Calculated properties

Task: estimate the r²SCAN result for the point defect C_{i} in zirconium disilicide (ZrSi2) (Cmcm, orthorhombic) (another low site, C next to 3 Si and 2 Zr, 1.83 Å from the nearest ideal Si site) (remark: not checked against measurements).
Answer: energy relative to the most stable r2SCAN site (C with 3 Si and 2 Zr neighbors) excluding zero-point energy 0.13 eV